We ran HSEsol on Ag2CdGeSe3Te (space group Cm) (-0.8% biaxial strain in the (010) plane) and found that its calculated min. direct gap is 0.695 eV, its E_strain is 0.885 meV/atom and its mean in-plane normal stress in the tension-positive convention is -0.662 GPa.